Simulation summary

ordered Hg0.5Zn0.5Te (Pmn21)
functional: r2SCAN+SOC
remark: The undoped crystal's own electrons and holes change the coefficient by 10 μV/K or more up to 10¹⁸ per cm³ at 600 K and up to 10¹⁹ at 900 K, and the second set's often at heavier doping and lower temperature too. Those values, of which some even have their sign reversed, hang on the gap, and on giving electrons and holes the same relaxation time. r2SCAN usually makes a gap too narrow. HSE06 gives these bands a gap of 0.72 eV
undoped Seebeck coefficient (300 K): -376 μV/K
undoped Seebeck coefficient (600 K): -228 μV/K
undoped Seebeck coefficient (900 K): -167 μV/K

BiZn2O2(PO4) (Pnma)
functional: r2SCAN meta-GGA
static permittivity: 14.5

Cu3P (P63cm), holes
functional: r2SCAN+SOC
remark: The undoped crystal's own electrons and holes change the coefficient by 10 μV/K or more up to 10²¹ per cm³ at 300 K, up to 10²¹ at 600 K and up to 10²¹ at 900 K, and the second set's often at heavier doping and lower temperature too. Those values hang on the overlap, and on giving electrons and holes the same relaxation time. r2SCAN can close a real gap
Seebeck coefficient at 900 K (doping 1e+18 per cm³): 33 μV/K
Seebeck coefficient at 900 K (doping 1e+19 per cm³): 33 μV/K
Seebeck coefficient at 900 K (doping 1e+20 per cm³): 37 μV/K
Seebeck coefficient at 900 K (doping 1e+21 per cm³): 49 μV/K

Ca3Te2Se (Immm), holes
functional: HSE06+SOC
Seebeck coefficient at 900 K (doping 1e+18 per cm³): 574 μV/K
Seebeck coefficient at 900 K (doping 1e+19 per cm³): 379 μV/K
Seebeck coefficient at 900 K (doping 1e+20 per cm³): 202 μV/K
Seebeck coefficient at 900 K (doping 1e+21 per cm³): 75 μV/K

YOF (Pnma)
functional: r2SCAN meta-GGA
compliances at 0 K (S11): 5.76 1/TPa
compliances at 0 K (S22): 6.83 1/TPa
compliances at 0 K (S33): 8.33 1/TPa
compliances at 0 K (S12): -0.97 1/TPa
compliances at 0 K (S13): -2.10 1/TPa
compliances at 0 K (S23): -3.44 1/TPa

Gd4Zr3O12 (P1)
functional: r2SCAN meta-GGA
vibrational free energy (50 K): 60 meV/atom
vibrational free energy (100 K): 58 meV/atom
vibrational free energy (200 K): 49 meV/atom
vibrational free energy (298 K): 31 meV/atom
vibrational free energy (600 K): -61 meV/atom
vibrational free energy (1000 K): -239 meV/atom

ZnInF4 (P1)
functional: r2SCAN meta-GGA
refractive indices for light polarised (at θ = 26° from z and φ = −57° from x): 1.701
refractive indices for light polarised (at θ = 65° from z and φ = 144° from x): 1.743
refractive indices for light polarised (at θ = 82° from z and φ = 50° from x): 1.905

LiCaMgSiN3 (C2/m), p-type transport
functional: HSE06+SOC
Seebeck coefficient at 600 K (doping 1e+18 per cm³): 644 μV/K
Seebeck coefficient at 600 K (doping 1e+19 per cm³): 446 μV/K
Seebeck coefficient at 600 K (doping 1e+20 per cm³): 254 μV/K
Seebeck coefficient at 600 K (doping 1e+21 per cm³): 103 μV/K